Simulation summary

[r2SCAN molecular dynamics] clean Pt(111) surface, one impact of a neutral 4 eV Xe atom, approach at 45° from perpendicular, extrapolated incoming path passing two first-layer Pt atoms at 1.30 and 0.93 Å, target temperature 0 K (remark: one trajectory, not a mean): deepest penetration of the xenon projectile beneath the uppermost slab atom (negative if it stays above that atom) = -1.96 Å, minimum projectile–Pt separation during the impact = 2.34 Å, max. recoil KE of any Pt slab atom = 0.61 eV